Q: What does r2SCAN give for a (110) slab of tetragonal ZrNiGa2 [I4mm] (half a layer of Ni2Ga4 termination above Zr)?
A: The surface energy is 1.71 J/m2.